Al4CoNi3 (P4/mmm), Au replacing Co (Au_Co), 1/8 substitution; r2SCAN; energy of substitution: 1.0 eV
Heusler Au2HfIn, Mg replacing In (Mg_In), 1/8 substitution; rev-vdW-DF2 (remark: doubtful: it includes the strain energy of another functional's geometry); energy of substitution: -1.0 eV
AuIn3Zr4 (P4/mmm), Hf replacing Zr (Hf_Zr) (next to 8 In and 4 Zr), 1/16 substitution; PBEsol; energy of substitution: 0.3 eV
Be6NiZn (R-3m), Fe replacing Be (Fe_Be) (next to 10 Be, 1 Ni and 3 Zn), 1/24 substitution; PET-OMat-S (machine-learned potential); energy of substitution: 0.0 eV
monoclinic Ga2S3 (Cc), Al substituting for Ga (site 1 of 2), 1 in 16; r2SCAN; energy of substitution: -1.1 eV
ClF6K (R-3), S replacing Cl (S_Cl), 1/4 substitution; SevenNet-0 (machine-learned potential); energy of substitution: -7.3 eV
Y2CuZnAs2O2 (P-4m2), Al substituting for Zn, 1 in 4; PET-MAD-S 1.6 (machine-learned potential); energy of substitution: -0.8 eV
Mg2MnO6Pb (R3), Sb replacing Mg (Sb_Mg) (site 1 of 2), 1/8 substitution; r2SCAN+rVV10; energy of substitution: 2.8 eV
double perovskite Ba2MoO6Y, W replacing Mo (W_Mo), 1/4 substitution; vdW-DF2 (remark: doubtful: it includes the strain energy of another functional's geometry); energy of substitution: -0.6 eV
CoHfSi (P4/nmm), Cu replacing Co (Cu_Co), 1/8 substitution; HSE06 (remark: doubtful: it includes the strain energy of another functional's geometry); energy of substitution: 0.7 eV
MnP4 (Cc), As substituting for P (site 8 of 8), 1 in 32; PBEsol; energy of substitution: 0.8 eV
LaNiS3Sc (P21/m), Se replacing S (Se_S) (4-fold site), 1/12 substitution; PBEsol; energy of substitution: 0.5 eV
LaPt2Ga (Pnma), Pd substituting for Pt (5-fold site), 1 in 16; LDA (remark: doubtful: it includes the strain energy of another functional's geometry); energy of substitution: 0.3 eV
Al2Na2SSe3 (C2), Br replacing S (Br_S), 1/6 substitution; PBEsol (remark: doubtful); energy of substitution: 1.8 eV
AuHf2Ta (P4/mmm), Mo replacing Ta (Mo_Ta), 1/8 substitution; r2SCAN+rVV10; energy of substitution: -0.4 eV
CrHfN (P4/nmm), Fe replacing Cr (Fe_Cr), 1/8 substitution; PBEsol; energy of substitution: 0.2 eV
Ta5Rh (P4/mmm), Mn substituting for Ta (site 2 of 3), 1 in 20; r2SCAN; energy of substitution: 0.3 eV
Ag2SiTe3 (Cm), Hg replacing Ag (Hg_Ag), 1/12 substitution; HSE06 (remark: doubtful); energy of substitution: 0.9 eV
Au4Cu2Sr3 (C2/m), Zn replacing Cu (Zn_Cu), 1/6 substitution; HSE06; energy of substitution: -0.3 eV
Pt3Se5Te, Bi replacing Te (Bi_Te) in a sheet, 1/4 substitution; r2SCAN; energy of substitution: 1.1 eV
Ge4Ni6Sc (P-6m2), Bi replacing Ge (Bi_Ge) (9-fold site), 1/12 substitution; PET-MAD-S 1.6 (machine-learned potential); energy of substitution: 2.3 eV
CaCo2BP (I4mm), Fe substituting for Co, 1 in 10; PBEsol; energy of substitution: 0.1 eV
hexagonal Sb2Te, Br replacing Te (Br_Te) (3-fold site), 1/12 substitution; r2SCAN (remark: doubtful: it includes the strain energy of another functional's geometry); energy of substitution: 0.0 eV
AlCo2Si2 (P-3m1), As replacing Al (As_Al), 1/6 substitution; r2SCAN; energy of substitution: 1.5 eV